Calculated properties

- bare Ir(111), surface Ir atom (bonded to 9 Ir, and to C of the adsorbate; 0.1 Å above the adsorbate-free surface's top heavy atom) beside reacted Ru(EtCp)2 (split into C14H17Ru (on Ir) and H (on Ir)), coverage 0.98 per nm²: RPBE ΔSCF on r2SCAN+rVV10 geometries (remark: its lab check passed, but had no case like this; other products may be lower) core-level Ir 4f7/2 binding energy (from the Fermi level, calibrated to one measured line) 60.61 eV, core-level Ir 4f7/2 binding-energy shift (relative to the substrate's own line) -0.20 eV
- α-cristobalite SiO2 (101) with silanol number αOH = 4.9 nm⁻² (single silanols), surface O atom (bonded to H and Si, and to Al of the adsorbate; donating an H bond to O; level with the adsorbate-free surface's top heavy atom) beside the adsorbed product of the step O-AlMe(OiPr)* + O3 → O-Al(OiPr)(CH2-OOOH)* (earlier: AlMe2(OiPr) monomer binds at O-H and loses Me as CH4), surface concentration Γ = 0.61 nm⁻²: PBEsol ΔSCF on r2SCAN+rVV10 geometries (remark: its lab check passed, but had no case like this; the product may have lower forms) core-level O 1s binding energy (from the vacuum level of the adsorbate-free surface, calibrated to one measured line) 539.24 eV, core-level O 1s binding-energy shift (relative to the substrate's own line) 1.30 eV